[r2SCAN+D4] Ga2Se2Te (space group I41md), As substituting for Se, 1 in 12 (remark: doubtful: it includes the strain energy of another functional's geometry): ΔE_sub = 1.73 eV
[MACE-MPA-0 (machine-learned potential)] NiPt2CoFe4 (space group No. 99), (110) surface, 9.4 Å thick layer: surface energy = 2.12 J m⁻²
[PBEsol+D3(BJ)] ordered Cd0.5Hg0.5S (space group No. 166), (10-10) surface, 4.7 Å thick layer (remark: doubtful): work function = 5.24 eV
[HSE06] Y4SiSe3 (space group I4/mmm), (100) surface, 11.4 Å film (remark: doubtful: it includes the strain energy of another functional's geometry): surface energy = 0.62 J m⁻²
[HSE06] TiWC2 (space group No. 157), (10-10) surface, 14.8 Å thick layer: computed E_gap = 0.00 eV
[r2SCAN-L] ZrSeTe (space group No. 11), free-standing 2D crystal, 2-layer stack: ionization potential = 5.03 eV
[LDA] Ga2AlIr3Sr3Ba3 (space group No. 8) (remark: doubtful: it includes the strain energy of another functional's geometry): mixing enthalpy with respect to R3m BaSrIrGa and R3m BaSrIrAl = -2.334 meV atom⁻¹
[r2SCAN+rVV10] ZnV4C2S (space group No. 187): density of states within about 0.4 eV of the Fermi energy = 0.587 states/eV per atom
[HSEsol] VNbSi (space group No. 62), (001) surface, 3.9 Å thick layer: computed E_gap = 0.00 eV
[r2SCAN] ScTaGa (space group P4/nmm), Si substituting for Ga, 1 in 8: ΔE_sub = -0.60 eV
[PBEsol] SrCaZn2Sn2 (space group P3m1), Sc substituting for Sr, 1 in 4: ΔE_sub = 0.66 eV
[SOGGA] InSc3Y2N6 (space group No. 10), arsenic at the nitrogen position (next to 4 Sc and 2 Y), 1 of 12 replaced (remark: doubtful: it includes the strain energy of another functional's geometry): ΔE_sub = 3.57 eV
[LDA] Al9Cu4Ni2 (space group No. 164), neutral aluminum antisite on the copper site (next to 8 Al and 3 Cu), 45-atom supercell: density of states within about 0.4 eV of the Fermi energy = 0.278 states/eV per atom
[r2SCAN+SOC] Ga2Pd3Ba (space group No. 191): density of states within about 0.4 eV of the Fermi energy = 0.307 states/eV per atom
[PBEsol] Sn2AuPtSr (space group No. 129), (100) surface, 7.0 Å thick layer (remark: doubtful): density of states within about 0.2 eV of the Fermi energy = 0.540 states/eV per atom
[PET-OMAD-S (machine-learned potential)] Hg4Si3GeS4 (space group No. 8): shear sound speed (polycrystalline) = 1.349 km/s, Debye temperature from elastic constants = 162.8 K